Relaxed structures from a DFT study of an N vacancy near the interface of pseudomorphic Al0.5Ga0.5N on GaN(0001)

They can include metastable forms and reference structures, such as a clean host or a free molecule. Learned potentials proposed many of the starting structures, and made any amorphous part.

A periodic cell (Al80Ga240N319, net moment 1 μB), relaxed in HSE06:
639
Lattice="12.7344 11.0283 0 -12.7344 11.0283 0 0 0 25.6158" pbc="T T T"
N 0.001 1.84 0.725
N -4.778 4.595 0.682
N -1.591 4.597 0.725
N 1.589 4.595 0.679
N 4.777 4.597 0.724
N -6.37 7.351 0.681
N -3.182 7.353 0.726
N -0.003 7.351 0.68
N 3.185 7.354 0.724
N 6.365 7.352 0.68
N -11.141 10.111 0.725
N -7.961 10.108 0.68
N -4.774 10.11 0.724
N -1.594 10.108 0.68
N 1.593 10.111 0.725
N 4.772 10.109 0.681
N 7.96 10.111 0.727
N 11.14 10.109 0.681
N -9.553 12.866 0.68
N -6.365 12.868 0.724
N -3.186 12.866 0.68
N 0.001 12.868 0.726
N 3.181 12.866 0.682
N 6.368 12.868 0.727
N 9.548 12.866 0.682
N -4.777 15.623 0.679
N -1.59 15.625 0.726
N 1.589 15.623 0.682
N 4.777 15.625 0.727
N -3.182 18.382 0.727
N -0.002 18.38 0.682
N 3.185 18.382 0.726
Ga -3.189 3.674 1.335
Ga 0.004 3.68 1.346
Ga 3.178 3.674 1.332
Ga -4.781 6.431 1.335
Ga -1.587 6.436 1.348
Ga 1.586 6.431 1.333
Ga 4.78 6.437 1.345
Ga -9.546 9.194 1.347
Ga -6.372 9.188 1.333
Ga -3.179 9.193 1.347
Ga -0.006 9.188 1.334
Ga 3.188 9.194 1.347
Ga 6.362 9.188 1.334
Ga 9.556 9.194 1.349
Ga -7.964 11.945 1.332
Ga -1.597 11.945 1.333
Ga 4.77 11.945 1.335
Ga 11.137 11.945 1.334
Ga -11.138 11.951 1.346
Ga -4.77 11.95 1.345
Ga 1.596 11.951 1.348
Ga 7.963 11.951 1.349
Ga -6.362 14.708 1.345
Ga -3.189 14.702 1.333
Ga 0.005 14.708 1.348
Ga 3.178 14.702 1.335
Ga 6.372 14.708 1.349
Ga -4.781 17.459 1.333
Ga -1.587 17.465 1.348
Ga 1.586 17.46 1.335
Ga 4.78 17.465 1.349
Ga -0.006 20.217 1.334
N -3.184 3.676 3.297
N 0.002 3.679 3.301
N 3.183 3.678 3.293
N -4.776 6.433 3.297
N -1.589 6.435 3.304
N 1.59 6.434 3.293
N 4.778 6.438 3.301
N -9.548 9.192 3.302
N -6.367 9.19 3.294
N -3.18 9.192 3.303
N -0.001 9.19 3.295
N 3.186 9.193 3.303
N 6.366 9.192 3.295
N 9.554 9.194 3.304
N -7.959 11.947 3.293
N -4.771 11.949 3.301
N -1.592 11.947 3.295
N 1.595 11.95 3.304
N 4.774 11.948 3.296
N 11.142 11.948 3.296
N -11.14 11.95 3.302
N 7.962 11.951 3.305
N -6.363 14.707 3.299
N -3.184 14.705 3.294
N 0.003 14.707 3.304
N 3.183 14.705 3.297
N 6.37 14.708 3.305
N -4.776 17.463 3.294
N -1.588 17.465 3.304
N 1.591 17.463 3.297
N 4.778 17.464 3.305
N -0.001 20.219 3.296
Ga 0 1.839 3.93
Ga -4.773 4.597 3.937
Ga -1.591 4.595 3.933
Ga 1.592 4.598 3.931
Ga 4.777 4.598 3.925
Ga -6.365 7.354 3.936
Ga -3.183 7.352 3.932
Ga 0.001 7.354 3.935
Ga 3.183 7.353 3.929
Ga 6.37 7.355 3.933
Ga -11.142 10.11 3.93
Ga -7.957 10.11 3.931
Ga -4.775 10.109 3.93
Ga -1.59 10.111 3.934
Ga 1.592 10.11 3.931
Ga 4.777 10.112 3.934
Ga 7.959 10.111 3.932
Ga 11.145 10.112 3.937
Ga -9.548 12.869 3.93
Ga -6.365 12.868 3.926
Ga -3.181 12.868 3.933
Ga 0 12.867 3.931
Ga 3.185 12.869 3.936
Ga 6.367 12.868 3.933
Ga 9.554 12.868 3.937
Ga -4.772 15.626 3.932
Ga -1.591 15.625 3.931
Ga 1.594 15.626 3.936
Ga 4.775 15.625 3.933
Ga -3.183 18.382 3.931
Ga 0.002 18.384 3.937
Ga 3.183 18.382 3.933
N 0.002 1.84 5.888
N -4.773 4.596 5.895
N -1.589 4.595 5.893
N 1.591 4.598 5.888
N 4.781 4.6 5.883
N -6.365 7.353 5.894
N -3.181 7.352 5.893
N 0.001 7.354 5.893
N 3.184 7.354 5.889
N 6.371 7.357 5.89
N -11.14 10.112 5.889
N -7.957 10.108 5.889
N -4.773 10.11 5.89
N -1.59 10.111 5.893
N 1.593 10.111 5.891
N 4.777 10.112 5.893
N 7.961 10.113 5.891
N 11.147 10.113 5.896
N -9.545 12.87 5.888
N -6.36 12.869 5.884
N -3.179 12.869 5.891
N 0.002 12.869 5.891
N 3.186 12.87 5.894
N 6.369 12.869 5.893
N 9.555 12.868 5.896
N -4.771 15.627 5.89
N -1.589 15.627 5.891
N 1.594 15.628 5.894
N 4.777 15.627 5.894
N -3.181 18.384 5.89
N 0.003 18.386 5.896
N 3.185 18.385 5.893
Ga -3.18 3.678 6.529
Ga 0.003 3.675 6.528
Ga 3.188 3.685 6.512
Ga -4.773 6.434 6.528
Ga -1.59 6.432 6.528
Ga 1.594 6.435 6.524
Ga 4.778 6.437 6.521
Ga -9.551 9.195 6.528
Ga -6.365 9.192 6.525
Ga -3.182 9.19 6.526
Ga 0.002 9.191 6.525
Ga 3.185 9.192 6.524
Ga 6.37 9.194 6.525
Ga 9.553 9.194 6.525
Ga -7.95 11.947 6.513
Ga -4.771 11.948 6.521
Ga -1.588 11.949 6.524
Ga 1.594 11.949 6.525
Ga -11.139 11.95 6.519
Ga 4.778 11.95 6.526
Ga 7.961 11.95 6.527
Ga 11.149 11.951 6.531
Ga -6.363 14.707 6.518
Ga -3.18 14.707 6.523
Ga 0.002 14.707 6.525
Ga 3.186 14.708 6.527
Ga 6.368 14.707 6.528
Ga -4.772 17.465 6.523
Ga -1.589 17.465 6.526
Ga 1.595 17.466 6.529
Ga 4.775 17.465 6.529
Ga 0.005 20.224 6.531
N -3.179 3.678 8.488
N 0.005 3.67 8.49
N 3.19 3.693 8.465
N -4.774 6.434 8.486
N -1.589 6.428 8.489
N 1.593 6.435 8.482
N 4.779 6.44 8.481
N -9.553 9.2 8.491
N -6.364 9.191 8.483
N -3.181 9.188 8.486
N 0.002 9.19 8.483
N 3.185 9.193 8.485
N 6.37 9.196 8.482
N 9.553 9.195 8.485
N -7.942 11.945 8.465
N -4.767 11.947 8.481
N -1.586 11.948 8.482
N 1.594 11.949 8.486
N -11.131 11.955 8.476
N 4.778 11.951 8.484
N 7.962 11.952 8.487
N 11.154 11.952 8.49
N -6.361 14.708 8.478
N -3.178 14.707 8.481
N 0.003 14.708 8.486
N 3.185 14.709 8.486
N 6.368 14.709 8.488
N -4.772 17.466 8.481
N -1.588 17.467 8.486
N 1.595 17.468 8.487
N 4.773 17.468 8.49
N 0.008 20.229 8.49
Ga 0.018 1.832 9.135
Ga -4.771 4.596 9.119
Ga -1.585 4.589 9.127
Ga 1.596 4.596 9.113
Ga 4.782 4.601 9.109
Ga -3.181 7.349 9.121
Ga -6.365 7.355 9.118
Ga 0.003 7.353 9.117
Ga 3.184 7.353 9.116
Ga 6.372 7.358 9.114
Ga -11.14 10.13 9.135
Ga -7.956 10.113 9.114
Ga -4.773 10.109 9.117
Ga -1.589 10.11 9.116
Ga 1.592 10.11 9.118
Ga 4.777 10.113 9.116
Ga 7.96 10.113 9.119
Ga 11.146 10.113 9.118
Ga -9.53 12.879 9.076
Ga -6.358 12.868 9.109
Ga -3.176 12.869 9.113
Ga 0.002 12.869 9.118
Ga 3.186 12.871 9.117
Ga 6.368 12.869 9.12
Ga 9.558 12.869 9.119
Ga -4.769 15.628 9.112
Ga -1.589 15.628 9.118
Ga 1.595 15.63 9.118
Ga 4.775 15.629 9.122
Ga -3.182 18.384 9.118
Ga 0.005 18.389 9.118
Ga 3.182 18.391 9.127
N -9.485 12.904 11.01
N 0.031 1.817 11.104
N -4.77 4.595 11.077
N -1.58 4.58 11.091
N 1.595 4.593 11.072
N 4.789 4.609 11.069
N -3.181 7.344 11.083
N -6.365 7.355 11.076
N 0.003 7.35 11.075
N 3.181 7.351 11.078
N 6.373 7.361 11.071
N -11.146 10.149 11.104
N -7.957 10.113 11.073
N -4.775 10.105 11.079
N -1.589 10.109 11.074
N 1.588 10.108 11.079
N 4.776 10.113 11.074
N 7.955 10.112 11.079
N 11.141 10.111 11.073
N -6.347 12.869 11.069
N -3.172 12.869 11.071
N 0 12.868 11.079
N 3.186 12.872 11.075
N 6.365 12.869 11.081
N 9.56 12.866 11.075
N -4.766 15.629 11.069
N -1.59 15.627 11.079
N 1.595 15.633 11.076
N 4.771 15.632 11.084
N -3.185 18.382 11.079
N 0.004 18.393 11.075
N 3.177 18.4 11.091
Ga -3.182 3.671 11.72
Ga 0.017 3.651 11.723
Ga 3.198 3.688 11.69
Ga -4.778 6.431 11.718
Ga -1.585 6.422 11.709
Ga 1.59 6.427 11.715
Ga 4.782 6.443 11.7
Ga -9.564 9.219 11.723
Ga -6.372 9.191 11.715
Ga -3.18 9.186 11.705
Ga -0.002 9.185 11.716
Ga 3.184 9.192 11.704
Ga 6.365 9.194 11.716
Ga 9.55 9.194 11.707
Ga -4.762 11.947 11.7
Ga -1.589 11.945 11.715
Ga 1.595 11.949 11.705
Ga 4.772 11.949 11.717
Ga 11.15 11.943 11.719
Ga -7.941 11.953 11.69
Ga 7.963 11.952 11.707
Ga -6.357 14.709 11.695
Ga -3.181 14.705 11.714
Ga 0.004 14.709 11.706
Ga 3.18 14.708 11.718
Ga 6.367 14.711 11.707
Ga -4.776 17.463 11.714
Ga -1.588 17.469 11.706
Ga 1.587 17.47 11.72
Ga 4.771 17.475 11.709
Ga -0.002 20.232 11.719
Ga -11.046 12.004 11.78
N 0.055 3.603 13.682
N -3.218 3.654 13.688
N 3.166 3.675 13.664
N -4.813 6.416 13.686
N -1.555 6.421 13.665
N 1.556 6.397 13.683
N 4.806 6.455 13.657
N -6.414 9.177 13.684
N -3.155 9.197 13.661
N -0.034 9.163 13.684
N 3.208 9.203 13.66
N 6.329 9.174 13.684
N 9.562 9.201 13.662
N -9.586 9.278 13.682
N -7.967 11.933 13.664
N -1.62 11.925 13.684
N 4.738 11.93 13.684
N 11.075 11.911 13.68
N -4.737 11.959 13.657
N 1.62 11.963 13.661
N 7.975 11.967 13.662
N -6.332 14.722 13.653
N -3.214 14.683 13.682
N 0.03 14.722 13.661
N 3.149 14.69 13.685
N 6.389 14.73 13.663
N -4.811 17.442 13.682
N 1.554 17.45 13.687
N -1.57 17.473 13.661
N 4.784 17.503 13.665
N -0.067 20.183 13.68
Al -9.503 12.893 14.19
Ga 0.019 1.696 14.318
Al -4.78 4.595 14.267
Ga -1.575 4.555 14.282
Al 1.587 4.571 14.263
Ga 4.791 4.607 14.274
Ga -3.179 7.339 14.278
Al -0.003 7.339 14.265
Ga 3.179 7.347 14.276
Al -6.377 7.356 14.266
Al 6.364 7.354 14.264
Al -7.981 10.117 14.264
Ga -4.778 10.104 14.275
Al -1.596 10.102 14.264
Ga 1.589 10.107 14.278
Al 4.766 10.107 14.265
Ga 7.95 10.112 14.28
Al 11.119 10.098 14.269
Ga -11.257 10.2 14.318
Ga -6.347 12.871 14.274
Al -3.181 12.862 14.264
Ga 0.001 12.867 14.278
Al 3.177 12.867 14.265
Ga 6.359 12.872 14.279
Al 9.535 12.863 14.269
Al -4.774 15.622 14.262
Ga -1.592 15.621 14.278
Al 1.588 15.627 14.267
Ga 4.767 15.639 14.279
Ga -3.188 18.378 14.279
Al -0.012 18.374 14.268
Ga 3.158 18.418 14.282
N -9.614 12.83 16.092
N -4.813 4.575 16.163
N -1.568 4.606 16.238
N 1.553 4.57 16.159
N 4.798 4.604 16.231
N -6.405 7.334 16.162
N -0.036 7.328 16.161
N 6.328 7.33 16.161
N -3.158 7.364 16.235
N 3.207 7.364 16.234
N -8 10.088 16.159
N -4.752 10.123 16.234
N -1.628 10.087 16.16
N 1.615 10.123 16.236
N 4.736 10.089 16.161
N 7.978 10.124 16.239
N 11.097 10.085 16.168
N -3.221 12.844 16.16
N 3.145 12.848 16.162
N 9.507 12.844 16.166
N -6.347 12.88 16.231
N 0.024 12.881 16.237
N 6.387 12.883 16.238
N -4.812 15.601 16.159
N -1.569 15.636 16.238
N 1.554 15.605 16.163
N 4.798 15.642 16.237
N -3.163 18.393 16.239
N -0.042 18.357 16.165
N 3.205 18.398 16.238
N 0.007 1.852 16.277
N -11.127 10.11 16.278
Ga -3.199 3.667 16.808
Al -0.003 3.677 16.805
Ga 3.164 3.66 16.786
Ga -4.79 6.427 16.805
Al -1.591 6.431 16.799
Ga 1.579 6.423 16.803
Al 4.774 6.432 16.799
Al -9.552 9.189 16.805
Ga -6.382 9.185 16.803
Al -3.182 9.189 16.798
Ga -0.013 9.181 16.804
Al 3.183 9.19 16.799
Ga 6.35 9.182 16.806
Al 9.544 9.188 16.805
Al -11.157 11.94 16.799
Ga -7.982 11.938 16.786
Al -4.775 11.946 16.798
Ga -1.605 11.939 16.804
Al 1.592 11.948 16.801
Ga 4.759 11.941 16.805
Al 7.953 11.949 16.803
Ga 11.113 11.933 16.82
Al -6.366 14.704 16.798
Ga -3.197 14.695 16.805
Al 0.001 14.706 16.801
Ga 3.169 14.699 16.805
Al 6.366 14.708 16.801
Ga -4.791 17.452 16.805
Al -1.595 17.459 16.803
Ga 1.576 17.456 16.808
Al 4.774 17.466 16.799
Ga -0.028 20.203 16.82
N 3.147 3.648 18.748
N 0.029 3.697 18.7
N 4.804 6.449 18.693
N -1.562 6.45 18.694
N -9.519 9.207 18.7
N -3.154 9.208 18.693
N 3.213 9.207 18.694
N 9.576 9.206 18.699
N -8.001 11.93 18.748
N -11.109 11.967 18.694
N -4.747 11.965 18.692
N 1.621 11.965 18.695
N 7.986 11.965 18.698
N -6.337 14.721 18.691
N 0.03 14.722 18.696
N 6.396 14.723 18.696
N -1.564 17.478 18.698
N 4.804 17.48 18.695
N -3.221 3.656 18.767
N -4.812 6.414 18.764
N 1.557 6.411 18.762
N -6.404 9.172 18.762
N -0.036 9.169 18.763
N 6.329 9.169 18.765
N -1.628 11.927 18.763
N 4.738 11.927 18.765
N 11.101 11.924 18.776
N -3.22 14.683 18.764
N 3.147 14.685 18.765
N -4.813 17.44 18.764
N 1.555 17.442 18.767
N -0.042 20.196 18.776
Ga 0.003 1.841 19.331
Al -4.786 4.591 19.334
Ga -1.589 4.599 19.336
Al 1.583 4.588 19.329
Ga 4.778 4.595 19.328
Al -6.378 7.349 19.332
Al -0.01 7.346 19.331
Al 6.356 7.346 19.333
Ga -3.179 7.355 19.333
Ga 3.187 7.354 19.332
Ga -11.139 10.112 19.331
Al -7.97 10.106 19.33
Ga -4.771 10.112 19.332
Al -1.602 10.103 19.332
Ga 1.595 10.112 19.333
Al 4.764 10.104 19.333
Ga 7.96 10.112 19.336
Al 11.127 10.102 19.342
Al -9.562 12.86 19.334
Ga -6.366 12.868 19.327
Al -3.194 12.86 19.332
Ga 0.004 12.869 19.334
Al 3.173 12.862 19.333
Ga 6.369 12.87 19.335
Al 9.537 12.862 19.338
Al -4.786 15.617 19.332
Ga -1.588 15.625 19.335
Al 1.582 15.618 19.334
Ga 4.779 15.628 19.334
Ga -3.182 18.382 19.336
Al -0.012 18.373 19.338
Ga 3.188 18.383 19.336
N -4.814 4.575 21.226
N 1.556 4.573 21.223
N -6.406 7.332 21.225
N -0.038 7.33 21.224
N 6.328 7.33 21.225
N -7.997 10.091 21.223
N -1.63 10.087 21.224
N 4.736 10.088 21.226
N 11.102 10.087 21.232
N -9.588 12.845 21.225
N -3.222 12.844 21.224
N 3.145 12.845 21.226
N 9.51 12.846 21.23
N -4.814 15.601 21.225
N 1.553 15.602 21.227
N -0.039 18.357 21.23
N 0.027 1.854 21.294
N -1.565 4.612 21.297
N 4.801 4.61 21.29
N -3.156 7.369 21.294
N 3.211 7.368 21.294
N -11.116 10.126 21.294
N -4.748 10.126 21.293
N 1.619 10.125 21.295
N 7.984 10.126 21.297
N -6.341 12.882 21.29
N 0.027 12.882 21.295
N 6.393 12.883 21.297
N -1.565 15.639 21.296
N 4.802 15.64 21.296
N -3.158 18.396 21.297
N 3.211 18.397 21.297
Ga -3.198 3.67 21.865
Al 0.003 3.678 21.863
Ga 3.171 3.669 21.863
Ga -4.789 6.427 21.863
Al -1.59 6.435 21.865
Ga 1.579 6.425 21.862
Al 4.777 6.434 21.863
Al -9.549 9.193 21.863
Ga -6.381 9.184 21.862
Al -3.181 9.192 21.864
Ga -0.013 9.183 21.863
Al 3.185 9.192 21.865
Ga 6.353 9.183 21.864
Al 9.551 9.191 21.868
Al -11.141 11.949 21.864
Ga -7.972 11.941 21.863
Al -4.774 11.949 21.862
Ga -1.605 11.94 21.863
Al 1.594 11.949 21.865
Ga 4.761 11.941 21.864
Al 7.959 11.949 21.867
Ga 11.129 11.941 21.864
Al -6.366 14.705 21.861
Ga -3.197 14.697 21.863
Al 0.002 14.706 21.866
Ga 3.17 14.698 21.864
Al 6.369 14.707 21.866
Ga -4.79 17.454 21.863
Al -1.591 17.462 21.867
Ga 1.579 17.454 21.866
Al 4.778 17.464 21.866
Ga -0.013 20.211 21.864
N -3.22 3.657 23.824
N 0.033 3.696 23.759
N 3.148 3.656 23.821
N -4.811 6.414 23.822
N 1.556 6.413 23.821
N -1.559 6.454 23.76
N 4.808 6.452 23.758
N -9.517 9.211 23.759
N -6.403 9.171 23.821
N -3.15 9.21 23.759
N -0.036 9.17 23.821
N 3.217 9.21 23.76
N 6.331 9.17 23.823
N 9.583 9.21 23.763
N -7.995 11.928 23.821
N -1.628 11.927 23.822
N 4.739 11.928 23.823
N 11.107 11.928 23.823
N -11.109 11.968 23.759
N -4.742 11.967 23.758
N 1.625 11.967 23.76
N 7.991 11.967 23.762
N -6.334 14.724 23.757
N -3.219 14.684 23.822
N 0.033 14.724 23.761
N 3.148 14.685 23.823
N 6.4 14.725 23.761
N -4.812 17.441 23.822
N 1.556 17.441 23.824
N -1.559 17.481 23.762
N 4.809 17.482 23.761
N -0.036 20.199 23.823
Ga 0.004 1.841 24.388
Al -4.781 4.593 24.399
Ga -1.588 4.598 24.389
Al 1.586 4.593 24.396
Ga 4.779 4.598 24.387
Al -0.005 7.35 24.397
Al 6.361 7.35 24.397
Al -6.372 7.35 24.398
Ga -3.18 7.355 24.389
Ga 3.187 7.355 24.387
Ga -11.139 10.112 24.388
Al -7.964 10.107 24.397
Ga -4.772 10.112 24.388
Al -1.597 10.107 24.397
Ga 1.595 10.112 24.389
Al 4.77 10.107 24.398
Ga 7.962 10.112 24.391
Al 11.137 10.107 24.398
Al -9.556 12.864 24.397
Ga -6.363 12.869 24.387
Al -3.189 12.864 24.396
Ga 0.004 12.869 24.389
Al 3.178 12.864 24.398
Ga 6.37 12.87 24.39
Al 9.545 12.864 24.399
Al -4.781 15.621 24.396
Ga -1.588 15.626 24.39
Al 1.587 15.621 24.399
Ga 4.779 15.627 24.39
Ga -3.181 18.383 24.39
Al -0.005 18.378 24.398
Ga 3.187 18.384 24.389
